{"compound": "m-hafnium dioxide", "system": "Fe_Hf defect, μ_tot(q = 0) = 4 μB, μ_tot(q = -1) = 5 μB", "method": "DD-r²SCAN", "remark": "the spin is unsure; the host also self-traps holes; from an extrapolated curve; such barriers missed their lab check, and real ones can be far lower", "classical h⁺ capture barrier (CCD curve crossing, q_initial = -1) [eV]": 0.00, "nonradiative hole capture barrier in the Marcus approximation, charge state -1 before capture [eV]": 0.00}
{"compound": "beta-Si3N4", "space_group": "P63/m", "system": "Os on Si's site, net spin 0 μB at charge 0 and 1 μB at charge -1", "method": "HSE06", "remark": "from an extrapolated curve; such barriers missed their lab check, and real ones can be far lower", "classical electron capture barrier at charge 0 from the configuration coordinate diagram [eV]": 0.76}